adsorbate-free Mo(110) paired with hydroxylated monoclinic-phase ZrO2(-111) bearing 4.5 bridging OH per square nanometre, initial uptake of MoO2Cl2 after the inhibitor 3-hexyne (100 Pa; a layer with a one-molecule gap in each cell wherever it stays), P_prec = 10 Pa / transition-state theory on optB88-vdW//r²SCAN+rVV10 (no better than guessing on published processes) (remark: r2SCAN+rVV10 missed its lab check on sticking probabilities; first steps on ideal surfaces, not a film's selectivity; this approach missed its lab check on selectivity; uptake on Mo(110) may be too high; uptake on ZrO2 is rough) / log10 of the uptake rate on Mo(110) over that on ZrO2 (250 °C) 0.0 / log10 of the uptake rate on Mo(110) over that on ZrO2 (400 °C) 0.0 / log10 of the uptake rate on Mo(110) over that on ZrO2 (550 °C) 0.0